Computed values

Compound; Case; Theory; Remark; Harm. freq. [cm^-1]
Q³ α-cristobalite SiO2(101) surface (4.9 SiOH nm⁻²); "loss peak (mostly the O-H stretch of weakly hydrogen-bonded OH bonded to Si; the lower in wavenumber of 2 such) in the infrared difference spectrum (after less before, reacting groups only, field normal to the surface, 20 cm-1 line width) of the step O-H* + Ru(EtCp)(dmpd) → O-Ru(EtCp)* + Hdmpd (dmpd = 2,4-dimethylpentadienyl), 1.6 nm² cell"; r2SCAN+rVV10; "such values missed their lab check in r2SCAN+rVV10; the product may have lower forms"; 3697